A two-dimensional crystal of At2Br in C2 (3-layer stack) was studied in r2SCAN+D3(BJ), where its ionisation energy equals 6.15 eV.
the Pb2CdSTe2 (11-20) surface in P-3m1 (film 8.7 angstroms in thickness) was studied in hybrid DFT (HSE06), where its ionisation energy equals 5.15 eV.
A two-dimensional crystal of ReSeTe in P-1 (2-layer stack) was studied in rev-vdW-DF2, where its ionisation energy equals 4.92 eV.
the In4GaAs2Sb3 (100) surface in I-4m2 (film 8.9 angstroms in thickness) was studied in vdW-DF2, where its ionisation energy equals 4.75 eV.
the AlBP2 (100) surface in Pmn21 (film 8.6 angstroms in thickness) was studied in SCAN+rVV10, where its ionisation energy equals 5.57 eV.
A (100) film of Na3CrO4 (about 10 Å thick (on the ordered crystal's own axes), with Se for the outermost O) was studied in DFT (r2SCAN), where its ionisation energy equals 5.07 eV.
Within HISS+SOC, the PbCd3S4 (010) surface in Cm (film 6.3 angstroms in thickness) is found to have an ionisation energy of 5.87 eV.
the Pb4Se3Te (110) surface in P4/mmm (film 6.2 angstroms in thickness) was studied in DFT (PBEsol), where its ionisation energy equals 4.36 eV.
Within MS-B86bl, the Ga2PAs (010) surface in P21/m (film 9.8 angstroms in thickness) is found to have an ionisation energy of 4.95 eV.
Within hybrid DFT (HSE06), the Mg3HfTi2N6 (010) surface in C2/m (film 13.8 angstroms in thickness) is found to have an ionisation energy of 4.99 eV.
A two-dimensional crystal of 1T-calcium iodide (4-layer stack) was studied in MGGAC, where its ionisation energy equals 7.37 eV.
Within DFT (r2SCAN), the MgSn4Te5 (11-20) surface in R-3m (film 6.6 angstroms in thickness) is found to have an ionisation energy of 4.61 eV.
the Sr2GaNbO6 (100) surface in I4/m (film 11.1 angstroms in thickness) was studied in DFT (PBEsol), where its ionisation energy equals 5.93 eV.
Within HISS, the Sr2Zr3O8 (110) surface in C2/m (film 11.2 angstroms in thickness) is found to have an ionisation energy of 7.17 eV.
Within rVV10, a sheet of In8Te2Se3S3 in Cm (1 layer) (remark: doubtful) is found to have an ionisation energy of 5.58 eV.
Within hybrid DFT (HSE06), the (11-20) surface of KLiMnCl6 in P312 (9.3 Å film) (remark: doubtful: the cell's symmetry or starting geometry may have kept it from a lower structure) is found to have an ionisation energy of 7.65 eV.